Computed values

Task: estimate the vdW-DF-C09 result for LiCu2P2 (space group I4/mmm).
Answer: average DOS within approximately ±0.4 eV of the Fermi level 0.196 states/eV per atom

Task: estimate the DFT (PBEsol) result for InBSb2 (space group P-4m2).
Answer: average DOS within approximately ±0.4 eV of the Fermi level 0.170 states/eV per atom

Task: estimate the GFN1-xTB (tight binding) result for a neutral Se vacancy (V_Se) (site 4 of 4) in a sheet of TaMo3Se8 (simulation box of 36 atoms).
Answer: average DOS within approximately ±0.4 eV of the Fermi level 0.432 states/eV per atom

Q: What does DFT (PBEsol) give for substitutional Zn on the Ga site (Zn_Ga) (site 3 of 4) in triclinic Li2Ga2AlGe (space group P1, #1) (on 1 of 8 sublattice sites)?
A: The average DOS within approximately ±0.4 eV of the Fermi level is 0.296 states/eV per atom.

Task: estimate the PBE+D3(BJ) result for substitutional As on the Se site (As_Se) in hexagonal HfSSe (space group P-6m2, #187) (on 1 of 8 sublattice sites) (remark: doubtful).
Answer: average DOS within approximately ±0.4 eV of the Fermi level 0.298 states/eV per atom

Task: estimate the LAK result for trigonal PdNiP (space group P31m, #157).
Answer: average DOS within approximately ±0.4 eV of the Fermi level 0.488 states/eV per atom

Q: What does DFT (PBE) give for CsCl-type YCu?
A: The average DOS within approximately ±0.4 eV of the Fermi level is 0.728 states/eV per atom, the polarization-averaged intraband plasma energy is 5.066 eV and the orientationally averaged ρλ figure of merit is 11.53 10⁻¹⁶ Ω m².

Task: estimate the DFT (PBE) result for Al substituting for Ge in Ti3VSi2Ge2 (space group Pmmm) (1 in 8).
Answer: average DOS within approximately ±0.4 eV of the Fermi level 0.700 states/eV per atom

Task: estimate the DFT (PBE) result for monoclinic LiSn2As2 (space group C2/m, #12).
Answer: average DOS within approximately ±0.4 eV of the Fermi level 0.301 states/eV per atom and largest normal-mode wavenumber at the simulation cell's Brillouin-zone center 232.9 cm⁻¹

Q: What does DFT (PBE) give for a neutral H interstitial defect (H_i) in monoclinic PdTaNbS6 (space group Cm, #8) (simulation box of 27 atoms)?
A: The average DOS within approximately ±0.4 eV of the Fermi level is 0.171 states/eV per atom.

Task: estimate the DFT (PBEsol) result for rhombohedral Ru2RhNiAl4 (space group R-3m, #166).
Answer: average DOS within approximately ±0.4 eV of the Fermi level 0.222 states/eV per atom

Task: estimate the DFT (PBE) result for neutral Cr on the W site (Cr_W) (next to 1 C and 4 N) in tetragonal W2Cr2CN (space group P4mm, #99) (simulation box of 24 atoms).
Answer: average DOS within approximately ±0.4 eV of the Fermi level 0.507 states/eV per atom, spin polarisation in the vicinity of the Fermi level 5.67 %, total spin moment m_s of the cell 1.475 μ_B and maximum site-projected spin moment 2.067 μ_B

Task: estimate the DFT (PBE) result for substitutional In on the Ge site (In_Ge) (site 2 of 2) in rhombohedral Ge2Si3C3Sn2 (space group R3m, #160) (doped with 12.5% indium).
Answer: average DOS within approximately ±0.4 eV of the Fermi level 0.102 states/eV per atom

Q: What does optB88-vdW give for substitutional Ta on the Nb site (Ta_Nb) in orthorhombic Nb2MoSi6 (space group C222, #21) (doped with 25% tantalum)?
A: The average DOS within approximately ±0.4 eV of the Fermi level is 0.304 states/eV per atom.

Task: estimate the DFT-LDA result for monoclinic SnC2Si2 (space group Cm, #8).
Answer: average DOS within approximately ±0.4 eV of the Fermi level 0.228 states/eV per atom

Q: What does DFT (PBE) give for trigonal Co3Al2Fe (space group P-3m1, #164)?
A: The average DOS within approximately ±0.4 eV of the Fermi level is 0.421 states/eV per atom, the spin polarisation in the vicinity of the Fermi level is 19.65 % and the maximum site-projected spin moment is 2.678 μ_B.

Q: What does DFT (PBEsol) give for Zr6Co4GeSi5 (space group Cm)?
A: The average DOS within approximately ±0.4 eV of the Fermi level is 0.754 states/eV per atom.

Q: What does DFT-LDA give for hexagonal W4Sn3MoS16 (space group P-6m2, #187)?
A: The average DOS within approximately ±0.4 eV of the Fermi level is 0.189 states/eV per atom.

Q: What does RPBE give for Zr substituting for Sc in La3ScGe3 (space group P-6m2) (1 in 4)?
A: The average DOS within approximately ±0.4 eV of the Fermi level is 0.706 states/eV per atom.

Q: What does DFT (PBE) give for N substituting for O in rutile WO2 (space group P42/mnm) (12.5% N)?
A: The average DOS within approximately ±0.4 eV of the Fermi level is 0.343 states/eV per atom.

Q: What does DFT-LDA give for As substituting for Ge in A15 Nb3Ge (space group Pm-3n) (1 in 8) (remark: doubtful: the average over energy may be far from the value at the Fermi level itself, and can even change the other way)?
A: The average DOS within approximately ±0.4 eV of the Fermi level is 0.982 states/eV per atom.

Q: What does DFT (PBEsol) give for neutral Sn on the Nb site (Sn_Nb) in A15 Nb3Sn (simulation box of 32 atoms)?
A: The average DOS within approximately ±0.4 eV of the Fermi level is 0.921 states/eV per atom.

Task: estimate the r2SCAN meta-GGA result for substitutional Pb on the Sb site (Pb_Sb) (next to 4 Bi, 2 Sb and 6 Yb) in orthorhombic YbBiSb (space group Amm2, #38) (on 1 of 12 sublattice sites).
Answer: average DOS within approximately ±0.4 eV of the Fermi level 1.216 states/eV per atom

Q: What does DFT (PBEsol) give for Zn substituting for Al (12-fold site) in La3Al11 (space group C2/m) (1 in 22)?
A: The average DOS within approximately ±0.4 eV of the Fermi level is 0.348 states/eV per atom.

Task: estimate the r2SCAN meta-GGA result for substitutional Cd on the In site (Cd_In) in phi-AgIn2 (space group I4/mcm, #140) (doped with 6.25% cadmium).
Answer: average DOS within approximately ±0.4 eV of the Fermi level 0.353 states/eV per atom

Task: estimate the DFT (PBE) result for a neutral Zr vacancy (V_Zr) in rock-salt ZrC (simulation box of 32 atoms).
Answer: average DOS within approximately ±0.4 eV of the Fermi level 0.260 states/eV per atom

Q: What does DFT (PBEsol) give for hexagonal Hf3Rh3Si2Ge (space group P-6, #174)?
A: The average DOS within approximately ±0.4 eV of the Fermi level is 0.576 states/eV per atom.

Q: What does rev-vdW-DF2 give for substitutional Ru on the Co site (Ru_Co) in CsCl-type CoAl (doped with 12.5% ruthenium) (remark: doubtful: the average over energy may be far from the value at the Fermi level itself, and can even change the other way)?
A: The average DOS within approximately ±0.4 eV of the Fermi level is 0.406 states/eV per atom.

Task: estimate the r²SCAN+SOC result for monoclinic Mo6C5 (space group C2/m, #12).
Answer: average DOS within approximately ±0.4 eV of the Fermi level 0.566 states/eV per atom

Q: What does DFT (PBE) give for substitutional Bi on the Sn site (Bi_Sn) (site 2 of 2) in trigonal GeSi2C2Sn (space group P3m1, #156) (doped with 16.7% bismuth)?
A: The average DOS within approximately ±0.4 eV of the Fermi level is 0.133 states/eV per atom.

Task: estimate the DFT (PBEsol) result for orthorhombic MoGe2 (space group Pnma, #62).
Answer: average DOS within approximately ±0.4 eV of the Fermi level 0.144 states/eV per atom

Q: What does DFT-LDA give for substitutional Ni on the Cu site (Ni_Cu) in tetragonal BaCu2As2 (space group I4/mmm, #139) (on 1 of 10 sublattice sites)?
A: The average DOS within approximately ±0.4 eV of the Fermi level is 0.444 states/eV per atom.